First-principles data

trigonal SrAu<sub>2</sub>ZnGa<sub>2</sub> (#164) | r2SCAN meta-GGA | CIELAB lightness L*: 84 | CIE 1976 a* coordinate: -3 | CIELAB b*: 6 | chroma C*: 6
BaAc2Mn2O7 (I4/mmm) | r²SCAN+U | CIELAB lightness L*: 37 | CIE 1976 a* coordinate: 0.00 | CIELAB b*: 2 | chroma C*: 2
cubic TaMo<sub>2</sub>Cr (#216) | r2SCAN meta-GGA | CIELAB lightness L*: 81 | CIE 1976 a* coordinate: 0.00 | CIELAB b*: -1 | chroma C*: 1
tetragonal Mg<sub>2</sub>Ir<sub>3</sub>PdSi<sub>4</sub> (#115) | r2SCAN meta-GGA | CIELAB lightness L*: 80 | CIE 1976 a* coordinate: 0.00 | CIELAB b*: 0.00 | chroma C*: 0.00
orthorhombic strontium monosilicide (#63) | r2SCAN meta-GGA | CIELAB lightness L*: 67 | CIE 1976 a* coordinate: 0.00 | CIELAB b*: -5 | chroma C*: 5
tetragonal Y<sub>2</sub>MgSb<sub>4</sub> (#115) | r²SCAN+rVV10 | CIELAB lightness L*: 71 | CIE 1976 a* coordinate: 1 | CIELAB b*: -2 | chroma C*: 2
orthorhombic Ni<sub>4</sub>Cu (#71) | r2SCAN meta-GGA | CIELAB lightness L*: 86 | CIE 1976 a* coordinate: 0.00 | CIELAB b*: 1 | chroma C*: 1
tetragonal Sr<sub>2</sub>Mg<sub>4</sub>Sn<sub>3</sub>Bi (#115) | r2SCAN meta-GGA | CIELAB lightness L*: 76 | CIE 1976 a* coordinate: -3 | CIELAB b*: -8 | chroma C*: 8